DFT results

* AlTeBr3Cl4 (P-3, no. 147): r²SCAN+D4 nuclear quadrupole resonance frequency of ⁷⁹Br 237.9 MHz
* ordered NBr0.5Cl0.5 (Pmma, no. 51): r²SCAN+D4 nuclear quadrupole resonance frequency of ⁷⁹Br 483.06 MHz
* AuOBr (P2_1/c, no. 14): r²SCAN+D4 nuclear quadrupole resonance frequency of ⁷⁹Br 267.3 MHz